Computed values

Task: estimate the PBEsol result for an In2Al2PSb3(010) slab [Cm] (4.4 Å film).
Answer: ionization potential (IP) 5.14 eV

Task: estimate the rev-vdW-DF2 result for a Sr2PdAg(110) slab [Fm-3m] (7.9 Å film).
Answer: work function 2.85 eV

Task: estimate the r²SCAN result for a neutral Nb-on-Mo antisite defect (Nb_Mo) (next to 6 Se) in a sheet of NbMo4SSe9 (30-atom cell) (remark: doubtful).
Answer: work function 5.64 eV

Q: What does HSE06 give for a CsZnInP2(010) slab [C2/m] (4.2 Å film)?
A: The ionization potential (IP) is 4.28 eV.

Task: estimate the LDA result for a Nb2VSe4(010) slab [C2/m] (3.4 Å film) (remark: not the ground state).
Answer: work function 4.57 eV

Task: estimate the r²SCAN result for a Nb2Co3Cu(010) slab [Ama2] (12.3 Å film).
Answer: average distance from each atom to its closest neighbor 2.484 Å, distance between the top and bottom atomic planes of the slab 10.95 Å and minimum interatomic distance 2.308 Å

Task: estimate the PBEsol result for KHg2AlS4 [I222].
Answer: wavenumber of the lowest-lying optical phonon at the Brillouin zone centre (negative if imaginary) 34.92 cm^-1

Q: What does HSE06 give for Lu incorporated on the Gd sublattice (Lu_Gd) in M'-GdTaO4 (1 in 4)?
A: The substitution energy E_sub is -0.03 eV.